With HSE, we obtain for an O self-interstitial adjacent to a Sn-on-Si substitution in low quartz (silicon(IV) oxide) (charge +1, spin 1/2, about C1 symmetry, nucleus: O with 1 O at 1.32 Å and 1 Sn at 2.20 Å, part of the defect and with the most spin) an integrated p spin density inside the atomic PAW sphere of 0.483 electrons.

Calculations on a Zn-site vacancy adjacent to a Ga-on-Zn antisite defect in indium gallium zinc oxide [P2/m] (Ga and Zn ordered in rows, charge 0, spin 1/2, about Cs symmetry, nucleus: O with 3 In at 2.22 Å, with the most spin) with HSE (remark: this charge is never the stable one) yield an integrated p spin density inside the atomic PAW sphere of 0.683 electrons.

Calculations on an Y-on-Hf substitution in monoclinic hafnium dioxide (charge +1, spin 1, about C1 symmetry, nucleus: O with 3 Hf at 2.04 to 2.16 Å, 2.7 Å from the atom with the most spin) with HSE (remark: a lower, rearranged state exists) yield an integrated p spin density inside the atomic PAW sphere of 0.066 electrons.

Calculations on a Ge-on-Si substitution in beta-trisilicon tetranitride [P6$_{3}$/m] (charge -1, spin 1/2, about Cs symmetry, nucleus: N with 2 Si at 1.65 to 1.69 Å and 1 Ge at 1.92 Å, 1.92 Å from the atom with the most spin, mean of 2 alike) with HSE (remark: this charge is never the stable one) yield an integrated p spin density inside the atomic PAW sphere of 0.092 electrons.

Calculations on interstitial H next to interstitial H in MgO [Fm-3m] (charge +1, spin 1/2, about D2h symmetry, nucleus: O with 6 Mg at 2.07 to 2.16 Å, 3.07 Å from the atom with the most spin, mean of 4 alike) with HSE (remark: this charge is never the stable one) yield an integrated p spin density inside the atomic PAW sphere of 0.010 electrons.

Calculations on a Ti-site vacancy in anatase titanium(IV) oxide [I4$_{1}$/amd] (charge 0, spin 1, about C1 symmetry, nucleus: O with 2 Ti at 1.80 to 1.82 Å, 3.25 Å from the atom with the most spin) with HSE (remark: the state is in doubt) yield an integrated p spin density inside the atomic PAW sphere of 0.011 electrons.

Calculations on an Al-site vacancy in alpha-aluminium oxide (charge +2, spin 3/2, about C1 symmetry, nucleus: O with 4 Al at 1.86 to 1.98 Å, 2.3 Å from the atom with the most spin) with HSE (remark: a lower, rearranged state exists; the state is in doubt) yield an integrated p spin density inside the atomic PAW sphere of 0.109 electrons.

Calculations on an O-site vacancy in zircon-type hafnium(IV) silicate (charge +1, spin 1/2, about Cs symmetry, nucleus: O with 1 Si at 1.63 Å and 2 Hf at 2.14 to 2.22 Å, 3.47 Å from the atom with the most spin, mean of 2 alike) with HSE (remark: this charge is never the stable one) yield an integrated p spin density inside the atomic PAW sphere of 0.011 electrons.